Simulation summary

crystal & system & functional & result \\
\hline
AlFI$_{3}$(ads) → AlFI$_{2}$(ads) + I(ads) on Al-terminated γ-TiAl(110) & - & harmonic transition-state theory on RPBE//rev-vdW-DF2 & log10 of the forward rate constant in s⁻¹ at 200 °C 6.1; log10 of the forward rate constant in s⁻¹ at 300 °C 7.2; log10 of the forward rate constant in s⁻¹ at 400 °C 8.0; log10 k$_{b}$ (s⁻¹ per site, unit coverages) at 300 °C 2.9 \\
Nb_6 on 2D hexagonal BN (monolayer) & most stable structure that is 3D or stands on the surface & r2SCAN+rVV10 & minimum intra-cluster Nb-Nb bond length 2.26 Å; distance to the nearest surface N atom 2.34 Å; total Bader charge of the cluster 1.10 e; net spin magnetization of the cluster by Hirshfeld partitioning 0.0 μB; adhesion energy relative to the free cluster frozen in its supported geometry (positive = bound) 2.51 eV \\